Ge2Si2Ti3V (space group Pm, #6)
functional: rMS-RPBEl
near-Fermi-level density of states (DOS, window half-width ≈ 0.2 eV): 0.579 states/eV per atom

BaCdCu2Zn (space group I-4m2)
functional: PBEsol
remark: doubtful: it relaxed to a cell whose proportions differ from the given one's by over 8%
volume per atom: 21 A^3/atom

Sr2CaSbBr2Cl (space group P4/mmm)
functional: PBEsol
formation energy from the elements: -1.9 eV/atom

Y2Ga2AlN5 (yttrium gallium aluminum nitride) (space group R3m, #160)
functional: HLE16
harmonic average of the effective mass of holes over crystal directions: 2.398 m_e

NbNiPt intermetallic (space group C2/c, #15)
functional: PET-OMat-S (machine-learned potential)
transverse acoustic velocity vT in polycrystalline form: 2.553 km/s
Debye characteristic temperature from elastic data: 347.1 K

Cs2KRbSe2 (cesium potassium rubidium selenide) (space group P-4m2, #115)
functional: PBEsol
theoretical band gap: 1.8 eV

NbGa intermetallic (space group Cmcm, #63), (010) biaxial strain, ε = -1.5%
functional: r2SCAN
remark: doubtful: the average over energy may be far from the value at the Fermi level itself, and can even change the other way
near-Fermi-level density of states (DOS, window half-width ≈ 0.2 eV): 0.241 states/eV per atom

1T-tin diselenide
functional: r²SCAN+D3(BJ)
theoretical band gap: 0.9 eV
lab value: band gap = 0.97 eV (trigonal, indirect)